Simulation summary

amorphous phase of InGaZnO4 (270 K/ps quench), Zn atom (bonded to 4 O at 1.87 to 2.03 Å), quenched, defect-free, sample ID 1 by HSE06 on r2SCAN geometries (remark: such values missed their lab check; a learned potential made the glass) -> nuclear quadrupole coupling constant C_Q of ⁶⁷Zn 22.4 MHz
zirconium film strained to the in-plane lattice constant of monolayer WS2 by GGA-PBEsol (remark: the same calculation in r2SCAN+rVV10 missed its lab check on wetting) -> formation energy per atom of monolayer 1 relative to the unstrained bulk metal (negative = wetting) 0.97 eV, layer 2 addition energy per atom, relative to the equilibrium bulk metal -0.20 eV, layer 3 addition energy per atom, relative to the equilibrium bulk metal 0.01 eV, areal energy cost of depositing the first monolayer from the bulk metal (negative if favorable) 1.81 J m⁻², binding energy per atom of the first monolayer relative to free atoms (positive = bound) 5.82 eV